We ran r²SCAN on rhombohedral NaSn3OsF3 [R3m, no. 160] and found that its energy of formation is -1.57 eV/atom.
We ran r²SCAN+rVV10 on La3RuN5 [P4/ncc] and found that its bulk modulus is 111 GPa.
When tetragonal LiCuIn2Te4 [I-4, no. 82] is calculated with r²SCAN+rVV10, the volume is 31.1 Å³/atom.
We ran r²SCAN on CaAl2C2 [P-3m1] and found that its density is 3.02 g/cm³, its energy above competing phases is -87 meV/atom and its cohesive energy is 5.25 eV/atom.